Computed values

Formula; Symmetry; Method; ⟨ε2^inter⟩ (800–2500 nm)
Au3Ag2Ba; Cmcm; r2SCAN meta-GGA; 28
SrLa2YCo; P4/mmm; r2SCAN meta-GGA; 34